DFT results

CH2CC adsorbed on Mo(110); rev-vdW-DF2; d_min(C–Mo), adsorbate C to surface Mo: 2.03 Å; maximum C–C bond distance in the adsorbate: 1.43 Å; C–H bond length in the adsorbate: 1.09 Å
CNH adsorbed on the Si-terminated Mo₃Si(110) surface; rev-vdW-DF2; d_min(C–Mo), adsorbate C to surface Mo: 2.04 Å; C–N bond length in the adsorbate: 1.20 Å; N–H bond length in the adsorbate: 1.01 Å
benzaldehyde adsorbed on bare β-Mo2N(001), molecular adsorption, coverage 0.69 nm⁻²; r²SCAN+rVV10 (remark: the surface is metastable, as it has a lower form); d_min(C_ads-Mo_surf): 2.21 Å; d_min(O_ads-Mo_surf): 2.24 Å; largest change in carbon-oxygen bond length on adsorption: 0.145 Å; maximum adsorption-induced C–C bond length change: 0.090 Å; largest change in carbon-hydrogen bond length on adsorption: -0.019 Å